Calculated properties

Compound, Symmetry, Theory, Formation enthalpy [eV/atom]
LuInS2, #194, PBEsol, -1.40
NaMgAsO4, I-4, r2SCAN-L, -1.99
SrAu2Cd, #166, HSE06, -0.54
YPt4In, #216, r2SCAN+rVV10, -0.87
monoclinic wolframite scandium niobate, -, r²SCAN, -3.37
AgLiZnTe2, #156, RPA@r2SCAN, -0.53
KSrSCl, #160, RPA@r2SCAN, -2.29
BTeF, #160, RPA@r2SCAN, -1.09